DFT results

With r2SCAN, we obtain for FeCo₃ [Pm-3m] a maximum local magnetic moment of 2.92 Bohr magnetons, a magnetization of 2.15 T, a Fermi-level spin polarization magnitude of 54 % and a magnetic energy difference ΔE = E_other − E_FM (lowest-energy other order) of 191 meV per magnetic atom.

Calculations on ZrCoGe [Pnma] with r2SCAN yield a maximum local magnetic moment of 1.19 Bohr magnetons, a magnetization of 0.00 T, a Fermi-level spin polarization magnitude of 0.00 % and a magnetic energy difference ΔE = E_other − E_FM (lowest-energy other order) of -11 meV per magnetic atom.

Calculations on GdAgTe2 [P-421m] with HSE06 (remark: the magnetic order is undecided) yield a maximum local magnetic moment of 7.04 Bohr magnetons, a magnetization of 0.00 T and a magnetic energy difference ΔE = E_other − E_FM (lowest-energy other order) of -1 meV per magnetic atom.

Calculations on TiCoPt [Cmcm] with r2SCAN yield a maximum local magnetic moment of 1.39 Bohr magnetons, a magnetization of 0.00 T, a Fermi-level spin polarization magnitude of 0.00 % and a magnetic energy difference ΔE = E_other − E_FM (lowest-energy other order) of -5 meV per magnetic atom.